Computed values

- sulvanite copper niobium sulfide in P-43m, #215: ensemble Monte Carlo (on r2SCAN's valleys corrected by HSE06) (remark: still rising where the simulation ends) electron peak velocity v_peak at 600 K 0.277 10⁷ cm/s
- Ba2HgO3 in R-3m: ensemble Monte Carlo (on r2SCAN's valleys corrected by HSE06) (remark: still rising where the simulation ends) electron peak velocity v_peak at 600 K 0.349 10⁷ cm/s
- wolframite InTaO4 in P2/c: ensemble Monte Carlo (on r2SCAN's valleys corrected by HSE06) (remark: with couplings borrowed from higher states) electron peak velocity v_peak at 600 K 0.821 10⁷ cm/s, field required for 90% of maximum electron velocity at 600 K 1400 kV/cm, longitudinal electron mobility (∥ E, Monte Carlo, 600 K) 10 cm2/V·s, ensemble-averaged electron energy at a field of 100 kV/cm and a lattice temperature of 600 K 0.094 eV, electron ⟨v⟩ over the first 50 nm travelled at F = 100 kV/cm and T = 600 K 0.09 10⁷ cm/s, electron drift velocity at 100 kV/cm and 600 K 0.10 10⁷ cm/s
- RbNaCd3O4 in Cm, #8: ensemble Monte Carlo (on r2SCAN's valleys corrected by HSE06) electron peak velocity v_peak at 600 K 1.466 10⁷ cm/s, field required for 90% of maximum electron velocity at 600 K 220 kV/cm, longitudinal electron mobility (∥ E, Monte Carlo, 600 K) 69 cm2/V·s, ensemble-averaged electron energy at a field of 100 kV/cm and a lattice temperature of 600 K 0.105 eV, electron ⟨v⟩ over the first 50 nm travelled at F = 100 kV/cm and T = 600 K 0.62 10⁷ cm/s, electron drift velocity at 100 kV/cm and 600 K 0.66 10⁷ cm/s